formula & symmetry & case & theory & result \\
\hline
BeCd$_{3}$SeTe$_{3}$ & Cm, monoclinic & - & HISS & calculated band-gap energy 2.00 eV \\
(110) V$_{4}$MoPt$_{5}$ surface & P4/mmm, tetragonal & d$_{slab}$ = 7.6 Å & HSEsol & E$_{vac}$ − E$_{F}$ 4.92 eV \\